DFT results

[DFT (r2SCAN)] ScIrPdGa (I-4m2): Sc-site Vzz = -0.80 ×10²¹ V/m², scandium electric field gradient (EFG) asymmetry parameter = 0.00, magnitude of e²qQ/h at the Sc site = 4.26 MHz, highest pure quadrupole resonance frequency of scandium = 0.912 MHz, Pd-site Vzz = 4.16 ×10²¹ V/m², palladium electric field gradient (EFG) asymmetry parameter = 0.00
[DFT (r2SCAN)] Tl3ThF7 (Cmcm): Th-site Vzz = 22.9 ×10²¹ V/m², thorium electric field gradient (EFG) asymmetry parameter = 0.07, magnitude of e²qQ/h at the Th site = 1726 MHz, highest pure quadrupole resonance frequency of thorium = 517 MHz
[DFT (r2SCAN)] MgRuSb (No. 62): Mg-site Vzz = -1.97 ×10²¹ V/m², magnesium electric field gradient (EFG) asymmetry parameter = 0.19, magnitude of e²qQ/h at the Mg site = 9.48 MHz, highest pure quadrupole resonance frequency of magnesium = 2.82 MHz, Ru-site Vzz = -3.01 ×10²¹ V/m², ruthenium electric field gradient (EFG) asymmetry parameter = 0.65
[DFT (r2SCAN)] Sc6CSe2 (No. 14): C-site Vzz = 0.54 ×10²¹ V/m², carbon electric field gradient (EFG) asymmetry parameter = 0.65, Se-site Vzz = -3.97 ×10²¹ V/m², selenium electric field gradient (EFG) asymmetry parameter = 0.95